Rb$_2$Pd$_3$Te$_4$ (space group Fddd) was studied in MACE-MPA-0 (machine-learned potential) (remark: without LO-TO splitting), where its maximum zone-center phonon frequency (no LO-TO splitting) equals 188 1/cm.
PtSb (space group P6$_3$/mmc) (input structure: wurtzite (B4)) was studied in PET-MAD-S 1.6 (machine-learned potential), where its cell volume per atom equals 24.6 Å^3/atom.
NaBe4VO7 (space group P63mc) was studied in PBE+U, where its ΔH$_f$ equals -2.77 eV per atom.
Within r2SCAN, alpha-TiO ((001) plane strained biaxially by +1%) is found to have a maximum first-shell O–neighbour separation r$_{max}$ of 2.141 Å and an ε$_⊥$ (normal to the (001) plane) of -0.721 %.